- reaction IrCp(CO)2* → Ir(CO)2* + (Cp)* on Ir(111): rev-vdW-DF2 Ir-C distance in the transition state (breaking bond) 2.40 Å, magnitude of the transition state's imaginary frequency (rigid slab) 128 cm-1, net Bader charge on the adsorbate in the transition state -0.21 e, zero-point correction to the forward barrier -0.05 eV
- reaction Ir(cod)* → Ir* + cod* on Al/Ir-terminated IrAl(110), cod: 1,5-cyclooctadiene: rev-vdW-DF2 (remark: a much lower path may exist; DFT didn't follow the whole path) Ir-C distance in the transition state (breaking bond) 2.94 Å, magnitude of the transition state's imaginary frequency (rigid slab) 63 cm-1, net Bader charge on the adsorbate in the transition state -1.22 e, zero-point correction to the forward barrier -0.09 eV
- surface reaction Ir(CO)₃(a) → Ir(CO)₂(a) + CO(a) over Si-terminated IrSi(011) (axes b < a < c): rev-vdW-DF2 Ir-C distance in the transition state (breaking bond) 2.35 Å, magnitude of the transition state's imaginary frequency (rigid slab) 133 cm-1, net Bader charge on the adsorbate in the transition state -1.02 e, zero-point correction to the forward barrier -0.03 eV